Simulation summary

compound, symmetry, system, theory, remark, result
Ca2MnBr6, C2/m, -, LDA+U, doubtful, hole effective mass (harmonic mean over directions) 1.429 m_0
CuIn2AsS2, I-4m2, "(100) face, 4.1 Å slab", HSE12, -, CBM depth below vacuum 3.8 eV
InGa4PSb4, R3m, -, PET-OMat-S (machine-learned potential), -, lowest optical phonon frequency at Γ (imaginary shown as negative) 28.90 1/cm
ilmenite-type magnesium metagermanate, R-3, "(10-11) face, 12.3 Å slab", r2SCAN meta-GGA, -, ionization energy 6.2 eV
CsYLuBr7, Amm2, -, r2SCAN meta-GGA, -, ρ_calc 4.454 g/cc; mean nearest-neighbour distance 2.923 angstrom; lattice constant a 5.545 angstrom; cell length b 8.906 angstrom; lattice constant c 14.44 angstrom; mean separation ⟨d⟩ between yttrium and its 7 closest neighbors 2.862 angstrom
Y6Ru5Ag, -, "(001)-oriented slab, thickness ≈ 7 Å, indexed as {110} in the underlying cubic cell", HSE06 hybrid DFT, -, electron work function 3.8 eV
RhPd, P-3m1, -, DFT-LDA, doubtful: it includes the strain energy of another functional's geometry, ΔH_f 0.1 eV per atom
disodium chromate (Na2CrO4), I-42m, -, r2SCAN+rVV10, -, calculated band gap E_g 3.3 eV